Calculated properties

[PBEsol] zircon LuVO₄, at 3 GPa: relative volume change = -1.923 %
[PBEsol] kotulskite (PdTe) (P6₃/mmc), at 2 GPa: relative volume change = -1.636 %